Simulation summary

first transition state in the aqueous cleavage of the Hf-O bond of Hf(OSiH3)2(OH)-OSiH3 (a cluster model of a silicate of Hf) by H3PO4, 3 further explicit waters, etchant at 1 mol/L, a path on which the metal first binds the new group; at this point: Hf-O forms
functional: B3LYP-D4/C-PCM
Hf–O(leaving group) distance: 1.989 angstrom
magnitude of the imaginary frequency ν‡: 90 cm⁻¹
bond-forming Hf–O distance: 2.906 angstrom
entering group–reaction centre–leaving group angle: 158 deg

third intermediate in the aqueous cleavage of the Hf-O bond of HfF3-OSi(OH)3 (a cluster model of a silicate of Hf) by HF2⁻, 3 further explicit waters, etchant at 1 mol/L, a path on which the metal first binds the new group; at this point: with the bond whole and a new group other than water on the metal
functional: B3LYP-D4/C-PCM
Hf–O(leaving group) distance: 2.291 angstrom